Simulation summary

cubic Cu₃In in No. 221 | PBEsol (remark: without LO-TO splitting) | top zone-centre optical mode: 211 cm-1
rock-salt CaO, (110) in-plane biaxial strain of -1% | BLYP+D3 | lowest zone-center optical phonon frequency (negative if imaginary): 286.0 cm-1
rhombohedral Cd₂HgMnS₄ in No. 160 | PET-OMat-S (machine-learned potential) (remark: not the ground state; without LO-TO splitting) | top zone-centre optical mode: 301 cm-1
tetragonal AsCo₄Ni₄P₃ in No. 107, at 5 GPa | PBEsol | average DOS within approximately ±0.4 eV of the Fermi level: 0.380 states/eV per atom
triclinic AsGa₆N₂P₂Sb in No. 1, using the Al₆N₂P₂SbAs cell parameters | PBEsol | lowest zone-center optical phonon frequency (negative if imaginary): 65.00 cm-1
monoclinic CdMg₄S₆Zn in No. 12 | HSE06 | computed Eg^dir: 2.682 eV | reciprocal of the direction-averaged inverse hole effective mass: 0.786 mₑ | G_VRH: 46.69 GPa | E_Hill: 117.7 GPa | Poisson's ratio (Hill): 0.261 | longitudinal sound velocity vl (polycrystalline): 6.306 km/s
orthorhombic SSeSi in No. 65 | HSE06+BSE | Eb (lowest direct exciton): 0.680 eV
Ge in P43212, -1.5% biaxial strain in the (001) plane | PBEsol (remark: without LO-TO splitting) | top zone-centre optical mode: 292 cm-1 [measured: unstrained Ge (diamond type, Fd-3m): highest zone-centre phonon = 301 cm⁻¹ (Raman scattering)]
MoPt2-type CrNi₂ in No. 71 | r2SCAN (remark: without LO-TO splitting) | top zone-centre optical mode: 288 cm-1
orthorhombic Br₃Cl₃STl₂ in No. 42 | LC-ωPBE | compression modulus: 14 GPa
Sr2GeSiN4 in I-4 | MACE-MPA-0+D3(BJ) (machine-learned potential) | lowest zone-center optical phonon frequency (negative if imaginary): 129.5 cm-1
rhombohedral In₂S₂SnTe₂ in No. 160 | MACE-MPA-0 (machine-learned potential) (remark: doubtful: it includes the strain energy of another functional's geometry) | E_f: -0.34 eV/atom